Q: What does optB86b-vdW give for a film, in (001) orientation, of CoAl (thickness: approx. 12 Å, indexing: ordered cell, substitution: Ag for outermost Al)?
A: The computed band gap is 0.00 eV.

Task: estimate the PBE+D2 result for a neutral Nb-on-Mo antisite in NbMoS2Se2 (P-6m2) (24-atom cell) (remark: doubtful).
Answer: density of states within about 0.4 eV of the Fermi level 0.524 states/eV per atom